Simulation summary

Task: estimate the r2SCAN meta-GGA result for an ordered alloy with Zn on 1 of 8 Ga sites in GaAs in F-43m (neutral Ga7ZnAs8 cell of symmetry F-43m, in tension along [111], other stresses relaxed).
Answer: smallest gallium–arsenic separation at maximum stress between atoms that were neighbours at zero strain 2.47 angstrom, maximum Ga–As bond length at peak stress (bonds as defined in the unstrained crystal) 2.89 angstrom, smallest zinc–arsenic separation at maximum stress between atoms that were neighbours at zero strain 2.5 angstrom and maximum Zn–As bond length at peak stress (bonds as defined in the unstrained crystal) 2.71 angstrom